TiPd2 (I4/mmm): calculated and measured properties

Lattice constant a. Calculations give 3.248 Å with DFT-r2SCAN and 3.227 Å with DFT-PBEsol. Measurements give 3.24 Å (MoSi2 type).

Lattice constant c. Calculations give 8.592 Å with DFT-PBEsol and 8.675 Å with DFT-r2SCAN. In the lab it is 8.48 Å (MoSi2 type).